Computed values

- monoclinic Nb₆C₅: r2SCAN heat of formation -0.70 eV/atom
- RaNi₂F₆ (P-31m): r2SCAN+U heat of formation -2.90 eV/atom
- BaMgPb (P4/nmm): r2SCAN heat of formation -0.65 eV/atom
- AgBSe2 (Cc): r2SCAN+rVV10 heat of formation -0.13 eV/atom
- K₂MgGeTe₄ (I-42m): HSE06 heat of formation -0.82 eV/atom
- CaSn₂O₅ (Pbam): r2SCAN heat of formation -2.23 eV/atom
- strontium pyroantimonate weberite: HSEsol heat of formation -2.25 eV/atom
- Ca4Cu3Mn2O4S4 (Ibam): r2SCAN heat of formation -1.89 eV/atom